Calculations on an O atom (bonded to 1 Ga and 3 Zn; to 1 Ga and 2 Zn without the defect; 3.88 Å from the defect) at interstitial H (charge -1; as H on metal; nearest metals Ga at 1.6 Å, Zn at 1.7 Å, Zn at 2.8 Å, Ga at 3.1 Å and Zn at 3.4 Å) in amorphous Ga-Zn-O with Ga:Zn = 1:2 with r2SCAN (remark: not checked against measurements; a learned potential made the glass; usually not the lowest form at this charge; includes a lasting rearrangement of the glass; without the cell's charged background, about 0.2 eV higher per unit of positive charge; with the core hole its sign may differ) yield an initial-state O 1s binding energy relative to the average for oxygen in the defect-free film of -0.13 eV and an O 1s binding energy shift in the initial-state approximation, relative to the same atom without the defect of -0.34 eV.
With HISS, we obtain for an Si₂=N• dangling bond with added H near the polar-face Si3N4/GaN interface (2.7 Å inside the a-Si3N4 layer, measured from interface 1 with the Ga-face (0001) of GaN) (remark: one site in one model; a lower structure may be missing; a form with H as a separate proton is probably lower; not checked against measurements) a binding energy relative to an isolated H atom (positive if bound) with the Fermi level at the valence band maximum of GaN of 4.01 eV.
Calculations on a chlorine dopant on a phosphorus site (Cl_P) in zinc blende GaP (spin state with total moment 0 μB for defect charge +2 and 1 μB for defect charge +1) with r2SCAN (remark: one charge is never the lowest (negative U); this method missed its lab check) yield a trap level E_t − E_v (2+/+) of 1.30 eV and a trap depth E_c − E_t (2+/+) of 0.55 eV.
With r2SCAN, we obtain for the recoil ejection of In from the surface of non-crystalline InGaZnO4 with OH, in reconstructed form (momentum imparted along the outward normal to In lying 2.19 Å below the uppermost atom and held to the surface by 6 In-O bonds, 1.16 nm² surface cell at 0 K) (remark: a learned potential made the glass; on a coarse k-mesh that may miss the band edges) a calculated slab E_g before the momentum kick of 1.93 eV.
Calculations on the etch step (*O)2SiF2 + HF(g) → (*O)SiF3 + *OH (HF breaking the Si-O back bond) on amorphous SiO2 surface with 4.1 OH nm⁻² (four-coordinate silicon site, initial bond distances 1.58 and 1.58 Å to fluorine, 1.59 and 1.61 Å to oxygen, 1.45 nm² cell) with rev-vdW-DF2//r2SCAN+rVV10 (remark: r2SCAN+rVV10 missed its lab check on barriers; one patch of a glass that a learned potential made; one site of one small amorphous model; the surface is metastable, as it has a lower form) yield an activation energy from the adsorbed state of 1.04 eV.
With r2SCAN on HSE06 geometries, we obtain for a germanium–zirconium defect pair (Ge_Al–Zr_Al) in α-Al2O3 in #167 (charge +1, spin 1/2, about C3 symmetry, nucleus: O with 2 Al at 1.82 to 1.83 Å and 1 Zr at 2.08 Å, 2.34 Å from the atom with the most spin, mean of 3 alike) (remark: this charge is never the stable one) a Voronoi atomic spin population ρ of 0.121 electrons.
Calculations on the band of the C-C stretch of CH3 bonded to C (the 3rd highest in wavenumber of 3 such; 2 modes per cell) at the reacting site after the step Si-H* + Mo(NtBu)2(NMe2)2 → Si-Mo(NtBu)2(NMe2)* + HNMe2 on H/Si(100)-(2×1) at 1 ML coverage (one H on each dimerized Si) (lateral cell size 1.2 nm²) with r2SCAN+rVV10 (remark: the product may have lower forms) yield a harmonic frequency ω of the band's lowest-frequency mode of 813 cm^-1 and a maximum harmonic wavenumber among the band's modes of 817 cm^-1.
With PBEsol on HSE06 geometries, we obtain for Se on O's site in monoclinic ZrO2 in P21/c (charge -1, spin 1/2, on the O site with 3 Zr at a mean 2.09 Å, about C1 symmetry, nucleus: O with 4 Zr at 2.14 to 2.22 Å, 2.16 Å from the atom with the most spin) an a_iso(¹⁷O) of 1.97 MHz, a ¹⁷O anisotropic hfi parameter (A∥ − a)/2 of -2.34 MHz, a quadrupolar coupling constant χ of oxygen-17 of -0.84 MHz and a Voronoi atomic spin population ρ of 0.032 electrons.
With r2SCAN, we obtain for Rh-for-Zr substitution in amorphous Zr41Si11N48 (average over sites) (remark: not checked against measurements; a learned potential made the glass; some hops don't start from their lowest state; only 2 sites gave a value; sites were chosen for an easy hop of the host's atom) a vacancy binding energy, E_b, with a neighbouring Zr vacancy (positive if attractive) of -1.23 eV and a vacancy-mechanism activation energy referenced to Zr self-diffusion, ΔE_m − E_b with E_b positive for attraction of 0.19 eV.
With DD-r2SCAN, we obtain for vanadium (V, which isn't a vacancy) on La's site in hexagonal La2O3 in P-3m1 (net spin 0 μB at charge +2 and 1 μB at charge +1) (remark: the host also self-traps holes; such values missed their lab check) an emission linewidth at 0 K for hole capture by the +1 charge state of 0.54 eV.
Calculations on a Ga atom (bonded to 5 O and 1 H; to 5 O without the defect; 1.80 Å from the defect) at an O vacancy with one H 4.2 Å away (charge -1; as H on metal; the missing O was bonded to 2 In and 2 Ga; the metals nearest to the vacant site are In at 1.6 Å, Zn at 1.8 Å, Ga at 1.9 Å, Ga at 3.1 Å and Ga at 3.6 Å) in amorphous In-Ga-Zn-O (In:Ga:Zn = 2:3:1) with r2SCAN (remark: such values missed their lab check; a learned potential made the glass; it may ionize in a larger cell; metals trap two of the electrons, and in HSE06 such forms are almost never as stable as charge +1) yield a NQCC C_Q for Ga-71 of 15.7 MHz and an asymmetry η_Q of the quadrupole coupling tensor of 0.47.
Calculations on a Fe monomer at a close-packed step on Au(100) with transition-state theory on PBEsol with r2SCAN+rVV10's prefactor (remark: the same calculation in r2SCAN+rVV10 missed its lab check on barriers) yield a hopping rate per path along the step edge, at its foot, at 25 °C of 30 s⁻¹, a hopping rate per path along the step edge, at its foot, at 100 °C of 5200 s⁻¹, a hopping rate per path along the step edge, at its foot, at 250 °C of 1.8e+06 s⁻¹ and a hopping rate per path along the step edge, at its foot, at 400 °C of 4.8e+07 s⁻¹.
With DD-r2SCAN, we obtain for a lead dopant on a gallium site (Pb_Ga) in β-Ga2O3 in #12 (at the Ga site with 6 O neighbors (average distance 2.00 Å), spin moment 0 μB in the +1 charge state and 1 μB in the 0 charge state) (remark: one charge is never the lowest (negative U); from an extrapolated curve; such values missed their lab check) a ΔE_rel at q = 0, initial geometry q = +1 of 1.25 eV and a S_HR in charge state 0, from the geometry of charge state +1 of 30.
Calculations on a carbon–vacancy defect pair (C_i–V_Al) in trigonal Cu2Al3 in #164 (empty 1a site of the Al sublattice) with RPBE + defect scattering theory (remark: not checked against measurements; only metastable, as the same atoms are lower as a pair) yield an isotropic average of the dilute-limit defect resistivity per at.% of 30.7 μΩ cm per at.%.
Calculations on the homogeneous gas-phase protolytic reaction between Ta(NH2)2I3 and NH3 producing Ta(NH2)3I2 and HI with ωB97X-D3(BJ) yield a d(Ta-I) for the reacting bond of reactant 1 of 2.67 Å, a first-reactant Mayer bond order for the Ta–I bond that undergoes reaction of 1.06, a Ta partial charge in the first reactant (Hirshfeld scheme) of 0.54 e, a length of the hydrogen–nitrogen bond that reacts in the second reactant of 1.01 Å and a MBO(H–N) for the reacting bond in the second reactant of 1.00.
With HSE06, we obtain for a missing O atom near the interface of SiO2 on a relaxed Si0.25Ge0.75(001) substrate (2-coordinated site (all Si) in amorphous SiO2, 4.0 Å away from interface 1) (remark: one site in one model; one charge is only metastable; not converged with the cell's size; this method missed its lab check) a defect transition level (+2/+1) above E_V of Si0.25Ge0.75 of -0.78 eV, an energy from the +2/+1 defect transition level up to the Si0.25Ge0.75 CBM of 1.61 eV, a +2/+1 CTL referenced to the VBM of amorphous SiO2 of 3.58 eV, an E_C − E_t (+2/+1, a-SiO2) of 3.90 eV, a defect transition level (+2/0) above E_V of Si0.25Ge0.75 of -1.79 eV and an energy from the +2/0 defect transition level up to the Si0.25Ge0.75 CBM of 2.62 eV.
Calculations on Se on N's site at the threading mixed (a+c) dislocation in AlN in P63mc (Burgers vector 1/3⟨11-23⟩, line along [0001], glide plane (1-100), lowest core structure found, one defect per 10.0 Å of line) with r2SCAN yield a Se nearest-neighbour distance at the dislocation core (q = 0) of 2.38 Å, a Löwdin Q(Se), core site, charge state 0 of -0.17 e, a Hirshfeld μ(Se), core site, charge state 0 of 0.01 Bohr magnetons, a separation between the most favourable binding site and the centre of the dislocation core in charge state 0 of 3.7 Å and a Voronoi excess volume, before segregation, of its most favourable core site at charge 0 of 17.2 %.
Calculations on a single W atom adsorbed on the Cu(110) surface at a biaxial tensile strain of 1.5% with r2SCAN+rVV10 (remark: not checked against measurements; the adatom is metastable, as it's lower once it enters or rearranges the surface; functionals disagree on its spin) yield an adatom migration barrier for hopping in the second most favourable direction of 1.738 eV and a barrier for replacement of a surface-layer atom by the adatom (exchange process) of 0.125 eV.
Calculations on a Ge dangling bond with three Ge back-bonds in the near-interface region of Ge(001) covered by Al2O3 (0.7 Å into the Ge from interface 1, the upper (001) face of Ge against Al2O3, total charge 0, reaction: among the atoms of Ge• + HCl, a step that breaks Ge-Ge, O-H and O-Al and forms Ge-H and Ge-Cl) with r2SCAN (remark: one path at one site in one model; a more direct path may be much lower; not checked against measurements) yield a reverse activation energy of 0.48 eV.
With HSE06 (relaxed in HSE06), we obtain for a-In-Mg-Zn-O (In:Mg:Zn = 3:1:2) containing an H_i defect (remark: a learned potential made the glass; not checked against measurements; the RPA puts such levels lower in energy) a σ[ε(+1/-1)] over sites (q = -1: hydride only) of 0.25 eV.
With LDA on r2SCAN+rVV10 geometries, we obtain for a short-circuited RuO2(100)/Hf0.5Zr0.5O2(001)/RuO2(100) capacitor with a polar Pca2_1 film and O-terminated electrodes (8 cation planes thick, ordered alloy, rutile RuO2 strained to fit the film, abrupt single-domain model, polarization counted from cubic fluorite, with 1/2 N added for each outermost cation at its top interface, polarized away from the top interface) (remark: not checked against measurements; sensitive to spin; sensitive to spin in the reference capacitor; the reference film became distorted at an interface) a change in the top electron barrier on going from the stoichiometric to the off-stoichiometric interface of -0.28 eV.
With rev-vdW-DF2, we obtain for the reaction Ru(CH2C(CH)CH2)(CO)3* → Ru(CO)3* + CH2C(CH)CH2* on Ru(0001) precovered with 12.6 O per nm² (simulation cell of 1.59 nm² in the surface plane) (remark: this method missed its lab check on clean surfaces' barriers; the barrier may be too high, as the path starts above the reactants' lowest state) an activation barrier relative to the adsorbed reactant of 1.17 eV and a reverse barrier height, E_b,rev, from products at infinite separation on the surface of 2.02 eV.
With harmonic transition-state theory on r2SCAN+rVV10//rev-vdW-DF2, we obtain for the reaction H2O* + O* → 2 OH* on Si-terminated NbSi2(10-12) precovered with 13.7 O per nm² (simulation cell of 1.53 nm² in the surface plane) (remark: the same calculation in rev-vdW-DF2 missed its lab check on clean surfaces' barriers; the surface itself rearranges; the layer has a lower arrangement that the search missed; the layer rearranges into a higher form than its reference, and a lower one may exist; may include a further rebuilding of the surface; the barrier may be too low, as DFT didn't follow the whole path) a log10 of the reverse reaction rate per site in s⁻¹ at unit coverages and 300 °C of -13.9.
Calculations on Ge_i in amorphous Si2N2O (averaged over the lowest-energy site in each cell) with PBEsol on r2SCAN geometries (remark: not checked against measurements; a learned potential made the glass; the guest binds to a flaw of the glass in some cells) yield a trap level E_t − E_v (2+/0) of 0.87 eV.